{"compound": "bare Pt(111)", "system": "reaction MoO2Cl2 → MoOCl2* + O* (dissociative adsorption), 1.07 nm² cell", "method": "RPBE//r2SCAN+rVV10", "remark": "not checked against measurements; its electronic state is in doubt; other bonds change too", "energy change on going from the separated reactants to the product [eV]": 1.16}
{"compound": "the reaction CH2CH* → CH2C* + H* on Mo(110)", "method": "r2SCAN+rVV10//rev-vdW-DF2", "remark": "not checked against measurements", "ΔE_rxn (species adsorbed separately) [eV]": -0.28}
{"compound": "the reaction CHCHCHCHCCHC* + O* → CHCCHCHCCHC* + OH* on Ru(10-11)", "method": "r2SCAN+rVV10//rev-vdW-DF2", "remark": "not checked against measurements", "ΔE_rxn (species adsorbed separately) [eV]": 0.11}
{"compound": "OH-terminated amorphous Al2O3 (7.2 OH nm⁻²)", "system": "reaction O-H* + Mo(cht)(CO)3 → O-Mo(CO)3(cht·H)* (Mo(cht)(CO)3 = tricarbonyl(cycloheptatriene)molybdenum), surface cell area 1.11 nm²", "method": "HSE06-D3(BJ)//r2SCAN+rVV10", "remark": "not checked against measurements; includes a surface proton's move; one patch of a glass that a learned potential made; the slab has a lower form", "reaction energy to the adsorbed products relative to the separated reactants (annealed surface) [eV]": -0.44}